Task: estimate the PBEsol at r2SCAN's lattice result for a pair made of carbon on the oxygen site and germanium on the silicon site (CO–GeSi) in alpha-quartz SiO2 (q = 0, point group C1).
Answer: bond length r(C–Si) in the defect centre 1.801 angstrom

Task: estimate the optB86b-vdW result for the WSSe/MoSe2 heterobilayer with AbA BcB stacking (top layer S-W-Se from the bottom up) (stacking listed bottom to top, anions in uppercase, layers strained to a common in-plane lattice constant) (remark: not checked against measurements).
Answer: dipole potential step (upper vacuum relative to lower vacuum) 600.4 mV, in-plane rigid-layer mode frequency 17.6 1/cm and rigid-layer LBM frequency 28.4 1/cm

Q: What does RPBE ΔSCF on r2SCAN+rVV10 geometries give for a surface W atom (bonded to 3 C; level with the surface's top heavy atom; one of 12 alike) of bare WC(0001), ending in W (remark: its lab check passed, but had no case like this; the slab is probably too thin, so it may be 0.4 eV off)?
A: The W 4f7/2 relative binding energy (substrate line set to zero) is -0.03 eV.

Q: What does transition-state theory on HSE06-D3(BJ)//r2SCAN+rVV10 give for the reaction O-H* + Ru(tmm)(CO)3 → O-Ru(CO)3(tmm·H)* (Ru(tmm)(CO)3 = tricarbonyl(trimethylenemethane)ruthenium) at a full inhibitor layer of pyridine (bound by pyridine + H* → C5H6N*; 1.4 per nm²), less one molecule per cell, on amorphous TiO2 with 4.1 OH per nm² (1.46 nm² cell, gas at 10 Pa) (remark: not checked against measurements; one patch of a glass that a learned potential made; the product can fall back, so it assumes a further step that takes 1 s; with estimated vibrations)?
A: The log10 of the site-normalised net rate (s⁻¹) at 150 °C, parallel reactions not considered is -4.2, the log10 of the site-normalised net rate (s⁻¹) at 250 °C, parallel reactions not considered is -5.8 and the log10 of the site-normalised net rate (s⁻¹) at 350 °C, parallel reactions not considered is -7.1.

Task: estimate the detailed balance with unit sticking on optB88-vdW//rev-vdW-DF2 result for CH4/Rh(111) (remark: the same calculation in rev-vdW-DF2 missed its lab check on binding energies).
Answer: log10 of the thermal desorption rate constant k_des in s⁻¹ at 200 °C 10.8, log10 of the thermal desorption rate constant k_des in s⁻¹ at 300 °C 10.9 and log10 of the thermal desorption rate constant k_des in s⁻¹ at 400 °C 11.0

Task: estimate the HSE06 on r2SCAN+rVV10 geometries result for the α-PbO2 phase of TiO2 with 2 erbium in place of titanium and 1 oxygen vacancy per 12 formula units (lowest in energy of the arrangements tried, cell shape and volume relaxed) (remark: the same calculation in r2SCAN+rVV10 missed its lab check; the rutile cell can't hold a distortion that may lower it; the α-PbO2-type cell is partly reconstructed; these methods wrongly put other TiO2 phases below rutile; the α-PbO2-type cell's phonons weren't tested).
Answer: relative phase energy E − E(rutile) -50.6 meV per formula unit

Q: What does r2SCAN meta-GGA give for interstitial O2 in amorphous In-Ga-O (In:Ga = 1:1) (at the edge of a void, where it stays an S = 1 O2 molecule at net charge 0, neither O attached to a metal atom) (remark: a learned potential made the glass; not checked against measurements, and a related check on crystals missed; one site in one model)?
A: The (0/-2) CTL below the CBM is 0.33 eV, the (0/-1) CTL below the CBM is 0.41 eV and the (-1/-2) CTL below the CBM is 0.25 eV.

Task: estimate the a collision-limit estimate on r2SCAN-D4//PBE0-D3(BJ) result for the gas-phase reaction LaCp2(NEtMe) → LaCp2 + NEtMe (remark: not checked against measurements).
Answer: upper bound on log10(k∞/s⁻¹) at 200 °C -15.5, upper bound on log10(k∞/s⁻¹) at 300 °C -9.4 and upper bound on log10(k∞/s⁻¹) at 400 °C -5.2

Task: estimate the rev-vdW-DF2//r2SCAN+rVV10 result for bis(ethylcyclopentadienyl)ruthenium adsorbed on a full inhibitor layer of butylamine (bound by BuNH2 → C4H10N* + ½ H2; 2.5 per nm²), less one molecule per cell, on bare Ru(0001) surface (cell footprint 1.57 nm²) (remark: not checked against measurements).
Answer: molecular ΔE_ads (negative for binding) -1.16 eV

Q: What does DD-RSH-CAM give for interstitial W in C in Fd-3m (remark: a lower state may be missing; a charge may not be stable; this method missed its lab check)?
A: The highest thermodynamically stable charge state is 2 e.

Q: What does a collision-limit estimate on PBE0-D3(BJ) give for the gas-phase reaction Cu(iPr-amd) → Cu + iPr-amd (iPr-amd: N,N'-diisopropylacetamidinato) (remark: not checked against measurements)?
A: The upper bound on log10(k∞/s⁻¹) at 200 °C is -10.5, the upper bound on log10(k∞/s⁻¹) at 300 °C is -5.7 and the upper bound on log10(k∞/s⁻¹) at 400 °C is -2.4.

Q: What does r2SCAN+rVV10//rev-vdW-DF2 give for the reaction CH2N* → CH2* + N* on Si-terminated C49-TiSi2(021) (axes a < c < b) (remark: not checked against measurements)?
A: The reaction energy for separately adsorbed reactants and products is -0.70 eV.

Q: What does r2SCAN+rVV10 on rescaled r2SCAN geometries give for interstitial fluorine (F_i) diffusion in Ta2N in P-31m, no. 162 (remark: not checked against measurements; reaching this path from the most stable site may cost more)?
A: The classical (001) in-plane migration barrier (no ZPE) is 0.96 eV and the activation energy for migration in the (001) plane including r2SCAN zero-point energy is 0.91 eV.

Q: What does PBE0-D3(BJ)/SMD//B3LYP-D4 give for acid attack by aqueous H3O⁺ on the silicon nitride model cluster Si(NH2)2F-NHSiH3 with hydrolysis of its Si–N bond (with 4 extra explicit water molecules and 1 M etchant, via an associative route) (remark: this method missed its lab check; the change with temperature is unreliable; probably overstates the barrier, as another protonated group would leave first; ωB97M-V's Si-N barriers are far below those from measured etch rates)?
A: The log10 of the pseudo-first-order Eyring rate constant per bond in s⁻¹ at 80 °C and 1 mol/L etchant is 8.5 and the log10 of the pseudo-first-order Eyring rate constant per bond in s⁻¹ at 160 °C and 1 mol/L etchant is 8.1.

Q: What does optB88-vdW//r2SCAN+rVV10 give for the reaction [C6H4N3]* + Mo(CO)6 → [C6H4N3]Mo(CO)5* + CO at a full inhibitor layer of benzotriazole (bound by benzotriazole + NH2* → C6H4N3* + NH3; 3.4 per nm²), less one molecule per cell, on amorphous Si3N4 with 4.3 NH2 and 4.3 NH per nm² (1.16 nm² cell) (remark: not checked against measurements; its edge-sharing tetrahedra may be unusually reactive; one patch of a glass that a learned potential made; the separated products may be too high; the slab has a lower form)?
A: The ΔE_r for non-interacting reactants going to non-interacting products is 0.32 eV.

Q: What does rev-vdW-DF2 give for *OCHNCHO + *O → *OCHNCO + *OH on Cu(111)?
A: The C-H bond length in the transition state (breaking bond) is 1.46 angstrom, the length of the forming H-O bond in the transition state is 1.19 angstrom, the ν_imag of the transition state (magnitude, slab frozen) is 1354 1/cm, the net atomic Bader charges summed over the adsorbate in the transition state is -1.57 e and the change in forward activation energy on including zero-point energy is -0.19 eV.